First-principles data

In3Pb [Cmmm] | PET-OMAD-S (machine-learned potential) (remark: doubtful) | enthalpy of formation 0.00 eV atom⁻¹